{"compound": "cubic perovskite PTO", "method": "DFT-HSE06", "calculated electronic band gap [eV]": 2.73}
{"compound": "Sb4Te3", "space_group": "R-3m, rhombohedral", "method": "rev-vdW-DF2", "calculated electronic band gap [eV]": 0.00}
{"compound": "3C-SiC", "space_group": "F-43m", "method": "TASK", "calculated electronic band gap [eV]": 2.00, "measured": "band gap = 2.2 eV (3C, bulk)"}
{"compound": "Ca2CdO4Sr", "space_group": "Cmmm, orthorhombic", "method": "DFT-HSE06", "calculated electronic band gap [eV]": 4.04}